Simulation summary

Crystal, Space group, System, Functional, Theoretical Eg (direct) [eV]
HfPbO4, Cmmm, -, HSE06, 2.466
Cd2Zn2S3Te, R3m, -, HSE06, 0.516
orthorhombic Al₂ZrO₅, No. 63, +1% biaxial strain in the (001) plane, sX-LDA, 6.441
trigonal InGaBP₃, No. 156, +0.5% biaxial strain in the (0001) plane, WC, 0.186
monoclinic NaSr₂LaSe₄, No. 10, -0.5% biaxial strain in the (001) plane, HSE06, 2.262
hexagonal SnZnO₂, No. 186, -, evGW@r2SCAN, 2.065
Cd4Zn4S7Se, P3m1, on the lattice of Mg4Zn4S7Se, MN15, 3.297
orthorhombic GaAl₅As₆, No. 21, -, M08-HX, 3.962